DFT results

Crystal	System	Method	Remark	Gibbs energy of the reactant complex relative to the separated reactants (25 °C) [kJ/mol]	Gibbs energy of the first transition state relative to the separated reactants (Ge-O forms and 2 H transfers, 25 °C) [kJ/mol]	Gibbs energy of the intermediate relative to the separated reactants (adduct, 25 °C) [kJ/mol]	Gibbs energy of the second transition state relative to the separated reactants (H-O forms, Ge-H breaks and O-O breaks, 25 °C) [kJ/mol]	Gibbs energy of the product complex relative to the separated reactants (25 °C) [kJ/mol]
aqueous-phase oxidation of the Ge-H bond in the GeH(GeH3)F-H cluster model of Ge by the HO2⁻ anion	3 additional explicit water molecules, 1 M etchant, stepwise oxidation	r²SCAN-D4/SMD//B3LYP-D4	this method missed its lab check	21.9	20.4	-13.3	54.6	-383.7